Calculated properties

With HSE06 on r2SCAN geometries, we obtain for a Ga atom (neighbours O at 1.82, 1.84 and 1.96 Å; H at 1.72 and 1.76 Å; nearest metal Zn at 2.89 Å; 1.66 Å from the defect) at an O vacancy holding two H (charge 0; as two H on metals; the missing O was bonded to 2 In, 1 Ga and 1 Zn; nearest metals Ga at 1.7 Å, Zn at 2.0 Å, In at 2.2 Å, In at 2.6 Å and Zn at 3.3 Å) in amorphous InGaZnO4 generated with a cooling rate of 3 K/ps (remark: such values missed their lab check; a learned potential made the glass) a ⁷¹Ga quadrupole coupling constant (C_Q) of -13.1 MHz and an asymmetry parameter η of the electric field gradient tensor of 0.80.